First-principles data

Compound & Symmetry & System & Theory & Remark & Result \\
\hline
WSe2 & P6_3/mmc, no. 194 & 2H structure, tensile strain applied along [10-10], other strain components free to relax & r2SCAN+rVV10 & - & true tensile stress (at 1% tensile strain) 1.87 GPa; true tensile stress (at 2.5% tensile strain) 4.46 GPa; true tensile stress (at 5% tensile strain) 8.32 GPa; true tensile stress (at 7.5% tensile strain) 11.6 GPa; true tensile stress (at 10% tensile strain) 14.5 GPa; true tensile stress (at 12.5% tensile strain) 16.9 GPa \\
Cu & Fm-3m, no. 225 & ordered alloy with calcium at a site fraction x = 1/16 on the copper sublattice, Cu15Ca, no net charge, symmetry Im-3m, stretched along [110], other stresses zero & PBEsol & - & true tensile stress (at 7.5% tensile strain) 3.28 GPa; true tensile stress (at 10% tensile strain) 2.65 GPa \\
PtAl2 & Fm-3m, no. 225 & CaF2 structure, [111] tensile test at a constant negative hydrostatic pressure of magnitude 2 GPa, other stresses relaxed, stress and strain zeroed at that pressure & PBEsol & - & true tensile stress (at 1% tensile strain) 1.27 GPa; true tensile stress (at 2.5% tensile strain) 2.96 GPa; true tensile stress (at 5% tensile strain) 5.70 GPa; true tensile stress (at 7.5% tensile strain) 8.21 GPa; true tensile stress (at 10% tensile strain) 10.1 GPa; true tensile stress (at 12.5% tensile strain) 11.6 GPa \\
MoSi2 & P6222 & C40 structure, in tension along [0001], other stresses relaxed & PBEsol & treated as a metal, though r2SCAN gives it a small gap & true tensile stress (at 1% tensile strain) 3.62 GPa; true tensile stress (at 2.5% tensile strain) 8.56 GPa; true tensile stress (at 5% tensile strain) 15.5 GPa; true tensile stress (at 7.5% tensile strain) 21.1 GPa; true tensile stress (at 10% tensile strain) 25.4 GPa; true tensile stress (at 12.5% tensile strain) 28.7 GPa \\
Ge & P63/mmc & hexagonal-diamond structure, in tension along [10-10], other stresses relaxed & r²SCAN & - & true tensile stress (at 1% tensile strain) 1.40 GPa; true tensile stress (at 2.5% tensile strain) 3.41 GPa; true tensile stress (at 5% tensile strain) 6.32 GPa; true tensile stress (at 7.5% tensile strain) 8.93 GPa; true tensile stress (at 10% tensile strain) 11.0 GPa; true tensile stress (at 12.5% tensile strain) 12.5 GPa \\
Mo3Al & Pm-3n & Cr3Si-type structure, in tension along [100], other stresses relaxed & PBEsol & past the first instability in r2SCAN & true tensile stress (at 35% tensile strain) 40.2 GPa \\
Mo & Im-3m & ordered alloy with Al on 1 of 16 Mo sites, neutral Mo15Al cell of symmetry Pm-3m, in tension along [100], other stresses relaxed & r²SCAN & - & true tensile stress (at 13.6% tensile strain) 27.2 GPa; true tensile stress (at 15% tensile strain) 26.9 GPa; true tensile stress (at 17.5% tensile strain) 24.8 GPa \\
NiSi & Pnma, no. 62 & MnP-type phase, cell edges b < a < c, uniaxial strain ⊥ (010), laterally clamped & r²SCAN & not well converged with the k-mesh, so an early peak may not be real; past the first instability in r2SCAN & true tensile stress (at 15% tensile strain) 27.7 GPa; true tensile stress (at 18% tensile strain) 30.4 GPa; true tensile stress (at 21% tensile strain) 32.5 GPa; true tensile stress (at 24% tensile strain) 33.9 GPa; true tensile stress (at 27% tensile strain) 35.0 GPa; true tensile stress (at 30% tensile strain) 35.9 GPa \\
KTaO3 & Pm-3m, no. 221 & cubic perovskite, ideal tensile test along [111], cell free to relax under zero stress in the other components & RPBE & past the first instability in r2SCAN & true tensile stress (at 45% tensile strain) 63.6 GPa; true tensile stress (at 47.5% tensile strain) 63.8 GPa; true tensile stress (at 50% tensile strain) 63.7 GPa; true tensile stress (at 52.5% tensile strain) 63.2 GPa; true tensile stress (at 55% tensile strain) 62.5 GPa \\
Ti2N & P4_2/mnm, no. 136 & anti-rutile-type structure, in tension along [001], other stresses relaxed & r²SCAN & - & true tensile stress (at 30% tensile strain) 41.9 GPa; true tensile stress (at 32.5% tensile strain) 41.5 GPa; true tensile stress (at 35% tensile strain) 40.9 GPa \\
NbN & Fm-3m, no. 225 & stretched along [111] with all other stress components relaxed to a constant 4 GPa hydrostatic pressure, stress and strain in excess of their hydrostatic values & PBEsol & in r2SCAN the structure is unstable, or nearly so, even before it's strained & true tensile stress (at 12.5% tensile strain) 22.1 GPa; true tensile stress (at 15% tensile strain) 27.2 GPa; true tensile stress (at 17.5% tensile strain) 34.2 GPa; true tensile stress (at 20% tensile strain) 42.1 GPa; true tensile stress (at 22.5% tensile strain) 50.5 GPa; true tensile stress (at 25% tensile strain) 58.9 GPa \\
Pd2Si & P-62m & Fe2P-type structure, in tension along [2-1-10], other stresses relaxed & PBEsol & - & true tensile stress (at 12.5% tensile strain) 6.94 GPa; true tensile stress (at 15% tensile strain) 6.82 GPa; true tensile stress (at 17.5% tensile strain) 6.69 GPa \\
SiO2 & P41212 & α-cristobalite structure, in tension along [001], other stresses relaxed & PBEsol & past the first instability in r2SCAN & true tensile stress (at 15% tensile strain) 8.03 GPa; true tensile stress (at 16.2% tensile strain) 9.48 GPa; true tensile stress (at 17.5% tensile strain) 10.9 GPa; true tensile stress (at 20% tensile strain) 13.9 GPa; true tensile stress (at 22.5% tensile strain) 17.2 GPa; true tensile stress (at 25% tensile strain) 20.6 GPa \\